{"formula": "Ga6Al2In4As3Sb9", "sg": "No. 8", "xc": "PET-OMat-S (machine-learned potential)", "Hill shear modulus [GPa]": 25.15, "E_Hill [GPa]": 63.56, "Γ-point frequency of the computational cell's topmost phonon branch [1/cm]": 302.4, "formation energy referenced to the R3m phases of Ga2Al2AsSb3 and Ga2In2AsSb3 [meV/atom]": -1.789, "isotropic Poisson ratio (VRH)": 0.264, "Vickers hardness HV from an empirical formula [GPa]": 3.797}
{"formula": "corundum-type Lu2S3", "xc": "HSE06@PBE", "calculated energy gap [eV]": 3.6, "experiment": "band gap = 3.18 eV (corundum)"}
{"formula": "hexagonal BaCl2 (10-10)", "case": "20.7-Å-thick slab", "xc": "PBE0@PBE", "calculated energy gap [eV]": 6.7}
{"formula": "Mo2S3Se", "sg": "No. 12", "case": "freestanding sheet, number of layers: 1", "xc": "LDA", "remark": "doubtful", "ionization energy [eV]": 5.6}
{"formula": "NbWS3Se", "case": "sheet", "xc": "GGA-PBEsol", "remark": "doubtful", "average DOS within approximately ±0.4 eV of the Fermi level [states/eV per atom]": 0.480}
{"formula": "GaS", "case": "sheet", "xc": "GGA-PBEsol", "ionization energy [eV]": 6.3}
{"formula": "SnSi5Ge6", "sg": "P3m1", "xc": "GFN1-xTB (tight binding)", "calculated gap between the highest occupied and lowest unoccupied levels [eV]": 0.042}
{"formula": "CdTe", "case": "(110)-oriented film, thickness ≈ 12 Å, Se substituted for the outermost Te", "xc": "r²SCAN", "EA [eV]": 4.3}